Calculated properties

With DFT-PBEsol, we obtain for Sn3CGe2 (I-4m2) (+4.5% uniaxial strain along [110]) a near-Fermi-level density of states (DOS, window half-width ≈ 0.2 eV) of 0.175 states/eV per atom, an energy relative to the unstrained structure of 10.33 meV per atom and a uniaxial tensile stress (negative in compression) of 3.255 GPa. With WC, we obtain for FeB4 (Pnnm) a near-Fermi-level density of states (DOS, window half-width ≈ 0.2 eV) of 0.343 states/eV per atom. Calculations on TaAs2 (I4/mmm) with DFT-PBEsol yield a near-Fermi-level density of states (DOS, window half-width ≈ 0.2 eV) of 0.439 states/eV per atom and an average electron speed at the Fermi level of 8.981 10⁵ m/s. With r²SCAN+rVV10, we obtain for TiTaTe4 (P-3m1) a near-Fermi-level density of states (DOS, window half-width ≈ 0.2 eV) of 0.552 states/eV per atom. With DFT (r2SCAN), we obtain for TaTiSiGe (Pmm2) a near-Fermi-level density of states (DOS, window half-width ≈ 0.2 eV) of 0.438 states/eV per atom. With DFT (r2SCAN), we obtain for Ir2NiGe2Si (P3m1) (at the lattice parameters of Co2NiGe2Si) a near-Fermi-level density of states (DOS, window half-width ≈ 0.2 eV) of 0.218 states/eV per atom. With DFT (LDA), we obtain for Ta2WRu (P4/mmm) (+3% uniaxial deformation along [110]) a near-Fermi-level density of states (DOS, window half-width ≈ 0.2 eV) of 0.456 states/eV per atom. With DFT-PBE, we obtain for PtGe3S2Se2 (Imm2) a near-Fermi-level density of states (DOS, window half-width ≈ 0.2 eV) of 0.286 states/eV per atom. Calculations on Nb6PtPd (P4/mmm) (at the lattice parameters of V6PtPd) with DFT-PBE yield a near-Fermi-level density of states (DOS, window half-width ≈ 0.2 eV) of 0.797 states/eV per atom. Calculations on Hg2AsI (R3m) ((0001) plane strained biaxially by -1.6%) with DFT-PBEsol yield a near-Fermi-level density of states (DOS, window half-width ≈ 0.2 eV) of 0.106 states/eV per atom, an energy relative to the unstrained structure of 4.993 meV per atom and an average in-plane stress (tensile positive) of -1.529 GPa. With DFT-PBE, we obtain for Sc2GaBi3 (P-6m2) (at the lattice parameters of Sc2AlBi3) a near-Fermi-level density of states (DOS, window half-width ≈ 0.2 eV) of 0.675 states/eV per atom. With DFT (r2SCAN), we obtain for HfCoGe2Si2 (R3m) a near-Fermi-level density of states (DOS, window half-width ≈ 0.2 eV) of 0.252 states/eV per atom. With PBE+rVV10L, we obtain for 1T-VTe2 (P-3m1) (+1% uniaxial deformation along [0001]) a near-Fermi-level density of states (DOS, window half-width ≈ 0.2 eV) of 0.673 states/eV per atom, an average electron speed at the Fermi level of 3.288 10⁵ m/s, a spin polarization near the Fermi level of 1.09 % and a highest spin magnetic moment among all atomic sites of 0.716 μB. Calculations on Rh3Pb2S2 (R-3m) with DFT (LDA) yield a near-Fermi-level density of states (DOS, window half-width ≈ 0.2 eV) of 0.524 states/eV per atom. With DFT (r2SCAN), we obtain for Hf2Zn (I4/mmm) a near-Fermi-level density of states (DOS, window half-width ≈ 0.2 eV) of 0.625 states/eV per atom and an average electron speed at the Fermi level of 4.434 10⁵ m/s. With DFT-PBE, we obtain for a 2D form of NbW3S8 (+2.4% uniaxial strain along the shortest lattice vector, other dimensions fixed) a near-Fermi-level density of states (DOS, window half-width ≈ 0.2 eV) of 0.279 states/eV per atom. With r²SCAN+rVV10, we obtain for ordered Ga0.75Al0.25 (I4/mmm) (at 8 GPa) a near-Fermi-level density of states (DOS, window half-width ≈ 0.2 eV) of 0.381 states/eV per atom and an average electron speed at the Fermi level of 15.12 10⁵ m/s. With WC, we obtain for Bi2FeAlO6 (C2/m) a near-Fermi-level density of states (DOS, window half-width ≈ 0.2 eV) of 0.289 states/eV per atom and a spin polarization near the Fermi level of -59.37 %. Calculations on ThOs2Ge2 (I4/mmm) with DFT-PBEsol yield a near-Fermi-level density of states (DOS, window half-width ≈ 0.2 eV) of 0.557 states/eV per atom, a G_Hill of 79.20 GPa, a VRH Young's modulus of 207.6 GPa, an elastic constant C11 of 266.1 GPa, an elastic constant C12 of 134.3 GPa and an elastic constant C13 of 141.0 GPa. Calculations on CoNi2Si (Fm-3m) with AM05 yield a near-Fermi-level density of states (DOS, window half-width ≈ 0.2 eV) of 1.267 states/eV per atom, an average electron speed at the Fermi level of 2.136 10⁵ m/s, a spin polarization near the Fermi level of -53.75 % and a highest spin magnetic moment among all atomic sites of 1.050 μB. Calculations on bcc Au with DFT-PBE (remark: doubtful) yield a near-Fermi-level density of states (DOS, window half-width ≈ 0.2 eV) of 0.295 states/eV per atom. With rSCAN, we obtain for WCrN (P4/nmm) (-1% uniaxial deformation along [110]) a near-Fermi-level density of states (DOS, window half-width ≈ 0.2 eV) of 0.452 states/eV per atom. Calculations on HfV (P-6m2) (on the lattice of TiV) with rVV10 yield a near-Fermi-level density of states (DOS, window half-width ≈ 0.2 eV) of 1.558 states/eV per atom and an average electron speed at the Fermi level of 2.606 10⁵ m/s. With DFT (r2SCAN), we obtain for AgCu4Al5 (C2/m) (+2.4% uniaxial strain along [010]) a near-Fermi-level density of states (DOS, window half-width ≈ 0.2 eV) of 0.200 states/eV per atom, an energy relative to the unstrained structure of 4.150 meV per atom and a uniaxial tensile stress (negative in compression) of 4.007 GPa.